First-principles data

alpha-aluminum oxide in R3̄c, Y–vacancy defect pair (YAl–VO), net spin 0 μB at charge +2 and 1 μB at charge +1, in a metastable form at charge +1; DFT-HSE06; total mass-weighted distortion ΔQ (+2/+1) 1.65 amu^½ Å; largest atom displacement on changing charge state, +2/+1 0.20 Å
near-interface V_O in a Hf₀.₅Zr₀.₅O₂/SiO₂/Si(001) heterostructure, 0.1 Å into the amorphous SiO2 from interface 2, the first interface of SiO2 with Hf0.5Zr0.5O2; HISS (remark: one site in one model; the same calculation in HSE06 missed its lab check); +2/+1 trap level above the silicon valence band edge 1.06 eV; +1/0 trap level above the silicon valence band edge 1.31 eV
transition state of the gas-phase protolysis NbCp(CO)4 + HCl → NbCl(CO)4 + CpH, singlet path; ωB97X-D3(BJ); magnitude of the imaginary wavenumber 313 1/cm; Hirshfeld charge of the first reactant fragment 0.43 e
reaction Ru(Me-amd)2(CO)2* → Ru(Me-amd)(CO)2* + Me-amd* on Ru(10-15) precovered with 5.9 Al per nm², 1.69 nm² cell, Me-amd: N,N'-dimethylacetamidinate; optB88-vdW//rev-vdW-DF2 (remark: the same calculation in rev-vdW-DF2 missed its lab check on clean surfaces' barriers; DFT didn't follow the whole path; it binds differently on the clean surface); transition-state energy relative to that on the clean surface, both referenced to the gas phase 1.25 eV
amorphous In-Ga oxide (In:Ga = 2:1), In atom (bonded to 7 O; 2.73 Å from the defect) at interstitial H (charge +1; as a hydroxyl; nearest metals In at 2.5 Å, In at 2.6 Å, In at 2.7 Å, In at 2.7 Å and Ga at 3.2 Å); DFT-r2SCAN (remark: not checked against measurements; a learned potential made the glass; without the cell's charged background, about 0.2 eV higher per unit of positive charge; with the core hole its sign may differ); initial-state contribution to the In 1s binding energy shift from the average over In atoms in the defect-free film -0.06 eV; change in the atom's initial-state In 1s binding energy on introducing the defect -0.03 eV
amorphous gallium zinc oxide with an atomic Ga:Zn ratio of 1:2, O atom (bonded to 1 Ga and 3 Zn at 1.87 to 2.12 Å), defect-free, quenched sample 4; LAK on r²SCAN geometries (remark: such values missed their lab check; a learned potential made the glass; the sign means little, as η is near 1); C_Q (e²qQ/h) of ¹⁷O 4.99 MHz
one Ar atom on free-standing monolayer h-BN with a ten-atom pore (two fused rings) whose 8 edge atoms are each terminated by one H, the relaxed defect's two sides differ, and one is called the upper, at the transition state for passing through; r²SCAN+rVV10; hole widening, mean in-plane move of the nearest N atoms away from the penetrating species 0.07 Å
monoclinic ZrO2 in P21/c, Nb on Zr's site next to interstitial H, charge +1, C1 symmetry, local vibrational mode: the 2nd highest of 2, a bend or wag of H across its bond to O; DFT-r2SCAN; harmonic vibrational frequency 952 1/cm; harmonic vibrational frequency with ¹⁸O substituted for ¹⁶O at an O site 0.98 Å from the defect H atom 950 1/cm
gaseous AlH3(NCMe), name: (acetonitrile)trihydridoaluminium; binary-encounter-Bethe (BEB) theory on G0W0 levels//ωB97X-D3(BJ) (remark: this method missed its lab check); maximum total electron-impact ionization cross section 10.9 Å²
the reaction AlH3(N(CH3)3)* → AlH2(N(CH3)3)* + H* on Al-terminated Al3Ta(110) precovered with 5.7 I per nm², 1.4 nm² cell; harmonic transition-state theory on rev-vdW-DF2 (remark: this method missed its lab check on clean surfaces' barriers; the layer rearranges into a higher form than its reference, and a lower one may exist; an adsorbed state may be short-lived; may be too fast, as any rise to the separated fragments isn't counted); log10(k_1/s⁻¹), forward step, T = 200 °C 9.8; log10(k_1/s⁻¹), forward step, T = 300 °C 10.4; log10(k_1/s⁻¹), forward step, T = 400 °C 10.8
Cu in Fm-3m, V-N pair (V on Cu's site and interstitial N), 108-site supercell, 1.76 Å apart, sharing 4 host neighbours, N beside 5 Cu; DFT-r2SCAN (remark: not checked against measurements); binding energy (positive for attraction) 1.420 eV
amorphous In-Ga-Zn oxide (In:Ga:Zn = 1:4:1), Ga atom (bonded to 4 O; 2.35 Å from the defect) at interstitial H (charge -1; as a hydroxyl; nearest metals Ga at 2.3 Å, Ga at 2.4 Å, Ga at 2.6 Å, Ga at 2.7 Å and Ga at 2.8 Å); HSE06 on r²SCAN geometries (remark: such values missed their lab check; a learned potential made the glass; metals trap two of the electrons, and in HSE06 such forms are almost never as stable as charge +1; includes a lasting rearrangement of the glass); ⁷¹Ga quadrupolar coupling constant C_Q 22.7 MHz
gallium(III) nitride (GaN), B–vacancy defect pair (BGa–VGa), charge -1, C1 symmetry, local vibrational mode: the 6th highest of 6 found about its light atoms, mostly of atoms other than the defect's B, in a phonon gap; DFT-r2SCAN (remark: its lab check passed, but had no case like this); Δω_harm (¹¹B→¹⁰B at defect B) 1.4 1/cm; harmonic ¹⁴N → ¹⁵N isotope shift for an N atom 1.59 Å from the defect B atom -6.1 1/cm
titanium disilicide (TiSi₂) in Fddd, rhodium atoms randomly occupying titanium lattice sites, 2.9 per 100 lattice sites, or 9% of the Ti sites; DFT-PBEsol; typical d_NN(Rh–Rh) 4.38 Å; typical nearest-neighbor distance from Rh to Ti 3.16 Å; typical nearest-neighbor distance from Rh to Si 2.50 Å; typical d_NN(Ti–Ti) 3.15 Å; typical nearest-neighbor distance from Ti to Si 2.53 Å; typical d_NN(Si–Si) 2.50 Å
ditungsten nitride (W₂N) in I4₁/amd, Cr interstitial defect (Crᵢ); optB86b-vdW on r²SCAN geometries (remark: not checked against measurements; the host's order may not be its lowest); heat of solution of Cr from bulk chromium 5.09 eV
4-layer stack of WSi2N4 in AbBcBbA CaAbAaC AbBcBbA BcCaCcB stacking, sites lettered from the bottom, anions in capitals; r²SCAN+rVV10 (remark: not checked against measurements); fraction of the CBM state localized on layer 1 from the bottom 0.00 %; fraction of the CBM state localized on layer 2 from the bottom 0.00 %; fraction of the CBM state localized on layer 3 from the bottom 0.00 %; fraction of the CBM state localized on layer 4 from the bottom 100 %
HfZrO4 in Pc, Mg on Hf's site next to Ti on Hf's site, an ordered alloy, in its lowest form at each charge; DFT-HSE06 (remark: the pair may not be bound; the supercell may bias an open shell's anisotropy; its two charges lie on unlike sites or axes; not checked against measurements); (-2/-3) charge transition level above the VBM at -1.5% hydrostatic volume change 4.223 eV; (-2/-3) charge transition level above the VBM at +1.5% hydrostatic volume change 4.070 eV; (-2/-3) charge transition level above the VBM at -2% biaxial strain in the (001) plane 4.266 eV; (-2/-3) charge transition level above the VBM at +2% biaxial strain in the (001) plane 4.076 eV; ε(-2/-3) − E_VBM under [100] uniaxial stress at -1% strain 4.114 eV; ε(-2/-3) − E_VBM under [100] uniaxial stress at +1% strain 4.167 eV
hydroxylated ZnO(101̄0) surface of wurtzite with 3.0 terminal OH, 3.0 bridging OH and 3.0 H₂O molecules per nm², Cl atom (in AlCl2; bonded to Al; one of 2 alike) of the adsorbed product of the step O-H* + AlCl3 → O-AlCl2* + HCl, coverage 0.75 per nm²; r²SCAN ΔSCF on r²SCAN+rVV10 geometries (remark: its lab check passed, but had no case like this; the product may have lower forms); Cl 2p3/2 binding energy (referenced to the vacuum level of the adsorbate-free surface, calibrated to one measured line) 203.63 eV
intermediate of the gas-phase ligand exchange Ta(CH3O)5 + SiH3N(CH3)2 → Ta(N(CH3)2)(CH3O)4 + SiH3OCH3, singlet, with both the old and the new bonds; r²SCAN-D4//ωB97X-D3(BJ) (remark: not checked against measurements); ΔH_298 with respect to the isolated reactants -61.9 kJ/mol
Sn_5 supported on the 0.5 ML (2×1) phase of O chemisorbed in the threefold hollows of Mo(110), lowest form found, unreacted with the surface; DFT-PBEsol (remark: the same calculation in r2SCAN+rVV10 missed its lab check; a larger cell may hold a lower, longer shape; a cluster changed between flat and heaped in this method); binding energy per atom relative to isolated adatoms (positive = bound) -0.02 eV; adatom detachment energy (one atom, final state an isolated adatom) 0.29 eV; reaction energy for dissociation into adsorbed fragments of 3 and 2 atoms -0.13 eV
yttria (Y₂O₃) in Ia3̄, bixbyite-type structure, in tension along [110], other stresses relaxed; DFT-r2SCAN; tensile modulus at low strain 178 GPa
gas-phase dissociation BMe2(SiMe3) → BMe2 + SiMe3; CCSD(T)//ωB97X-D3(BJ) (remark: not checked against measurements); 0 K bond dissociation energy 3.66 eV
zinc-blende ZnS in F-43m, P on S's site, net spin 0 μB at charge +1 and 1 μB at charge 0; DFT-HSE06 (remark: one vibration describes it poorly; from an extrapolated curve; such barriers missed their lab check, and real ones can be far lower); classical hole capture barrier at charge 0 from the configuration coordinate diagram 0.18 eV
H_i near the interfaces of HfO₂ with a SiO₂ interlayer on Si(110), 6.5 Å into the Si from interface 1, the upper (110) face of Si against SiO2, bonded to 2 Si at charge +1, bonded to 1 Si at charge -1; TASK (remark: one site in one model; the same calculation in HSE06 missed its lab check); defect effective U parameter centered on charge state 0 -0.27 eV
single GeTe sheet adopting the SnS crystal structure, in a form with the cell's two metals shifted opposite ways, on the polar form's lattice; r²SCAN+rVV10 (remark: not checked against measurements; the gap closes, so it's sensitive to the k-mesh); relative energy (polar phase set to zero) 116.67 meV per 4-atom cell
the aqueous reaction H2O2 + [SiF3(SiH2BH3)]⁻ → H2O + [SiF3(OSiH2BH3)]⁻, undissociated molecules at 1 mol/L in pure water, no explicit solvent; PBE0-D3(BJ)/SMD//B3LYP-D4 (remark: checked against only a few measurements); Gibbs free energy of reaction at 25 °C -501.2 kJ/mol
adsorbed CHC on Al-terminated Ni₂Al₃(101̄1); r²SCAN+rVV10//rev-vdW-DF2 (remark: the same calculation in rev-vdW-DF2 missed its lab check); energy of formation from CH₄(g) and H₂(g) 2.93 eV
β-Si₃N₄(0001) with surface densities of 6.0 nm⁻² for NH₂ and 6.0 nm⁻² for NH, band of the Si-N stretch of NH2 bonded to Si (mixed with the motion of the slab's own bonds; one mode per cell) at the reacting site before the step N-H* + SiCl4 → N-SiCl3* + HCl, 1.5 nm² cell; DFT-PBEsol (remark: such values missed their lab check in r2SCAN+rVV10); harmonic frequency 821 1/cm
the reaction HCOOH* → HCO* + OH* on Rh(211) precovered with 2.8 CH2CHCH2 per nm², 1.07 nm² cell; r²SCAN+rVV10//rev-vdW-DF2 (remark: not checked against measurements; an adsorbed state may be short-lived; the slab's lower magnetic state isn't used); surface reaction energy ΔE, each adsorbate in its own cell -0.55 eV
indium(III) phosphide (InP), P–P defect pair (PIn–PIn), charge 0, C1 symmetry, local vibrational mode: the 12th highest of 15 found about its light atoms, shared by the defect's P and P, in a phonon gap; DFT-r2SCAN (remark: further local modes may be missing); share of the mode's kinetic energy on the defect's P with the shorter distance to its nearest P 0.49; fraction of the mode's kinetic energy on the defect P whose nearest-P distance is the longer 0.10; modal kinetic energy fraction (one P at 2.22 Å from the defect P) 0.08; kinetic energy distribution (KED) fraction for one indium atom in the vicinity of the defect 0.05; modal kinetic energy fraction (one P at 2.19 Å from the defect P) 0.04; modal kinetic energy fraction (one P at 2.29 Å from the defect P) 0.04
adsorbed Ni monomer on ML 1T-ZrS₂; r²SCAN+rVV10 (remark: this method missed its lab check on barriers); hopping barrier along the easiest diffusion direction 1.064 eV
A-lanthana, substitutional C on the O site (CO), net spin 0 μB at charge +6 and 1 μB at charge +5, in a metastable form at charge +5; DFT-r2SCAN (remark: it has rearranged away from the named sites; one charge is never the lowest (negative U); an unsure charge correction; such values missed their lab check); structural relaxation energy of the q = +6 state from the atomic positions of the q = +5 state 0.98 eV; structural relaxation energy of the q = +5 state from the atomic positions of the q = +6 state 1.08 eV